First-principles data

rev-vdW-DF2 predicts that a layer of N adatoms on the Si-terminated TiSi(210) surface (b < c < a setting) (0.97 nm² cell) (remark: not checked against measurements; the surface itself rearranges; the thin slab's top layer has slid) has an adlayer formation energy per adsorbate at 14.4/nm², with gas-phase N2 as the reference state of -1.00 eV.
rev-vdW-DF2 gives Rh(211) with an adlayer of N atoms (1.07 nm² cell) an adlayer formation energy per adsorbate at 0.9/nm², with gas-phase N2 as the reference state of -0.65 eV, an adlayer formation energy per adsorbate at 3.7/nm², with gas-phase N2 as the reference state of -0.45 eV, an adlayer formation energy per adsorbate at 5.6/nm², with gas-phase N2 as the reference state of -0.30 eV and an adlayer formation energy per adsorbate at 7.5/nm², with gas-phase N2 as the reference state of -0.15 eV.
r2SCAN+rVV10//rev-vdW-DF2 gives F/IrAl(110) adlayer system with atomic F on the mixed Al/Ir termination (1.02 nm² cell) (remark: not checked against measurements; the surface itself rearranges; may be far too high, as forms that rebuild the surface were set aside) an adlayer formation energy per adsorbate at 11.7/nm², with gas-phase F2 as the reference state of -3.64 eV and an adlayer formation energy per adsorbate at 13.7/nm², with gas-phase F2 as the reference state of -3.67 eV.
r2SCAN+rVV10//rev-vdW-DF2 gives the N(CH3)2 adsorbate layer on the Si termination of hexagonal MoSi2(10-11) (1.07 nm² cell) (remark: not checked against measurements; the surface itself rearranges; at best metastable in rev-vdW-DF2; may be far too high, as forms that rebuild the surface were set aside) a mean formation energy per adsorbate at 7.5 per nm², referenced to CH4(g), NH3(g) and H2(g) of 2.65 eV.
r2SCAN+rVV10//rev-vdW-DF2 predicts that an adlayer of NH on Si-terminated TaSi2(10-12) (1.53 nm² cell) (remark: not checked against measurements) has an average formation energy per adsorbate at a coverage of 0.7 nm⁻², relative to gas-phase NH3 and H2 of -1.13 eV.
optB88-vdW//rev-vdW-DF2 gives SiCl adlayer on the Mo(110) surface (1.12 nm² cell) (remark: lies above a mixture of thinner and denser layers in rev-vdW-DF2) a mean formation energy per adsorbate at 11.6 per nm², referenced to SiH4(g), HCl(g) and H2(g) of -1.58 eV.
rev-vdW-DF2 gives N(CH3)2 adlayer on the Al-terminated RuAl (100) facet (1.07 nm² cell) (remark: not checked against measurements) a mean formation energy per adsorbate at 6.5 per nm², referenced to CH4(g), NH3(g) and H2(g) of 1.69 eV.
r2SCAN+rVV10//rev-vdW-DF2 gives the O adatom layer on the NiSi (010) facet with mixed nickel/silicon termination (axis convention b < a < c) (1.16 nm² cell) (remark: not checked against measurements; the surface itself rearranges; at best metastable in rev-vdW-DF2; may include the slab's own magnetism; may be far too high, as forms that rebuild the surface were set aside) an adlayer formation energy per adsorbate at 17.3/nm², with gas-phase O2 as the reference state of -3.38 eV.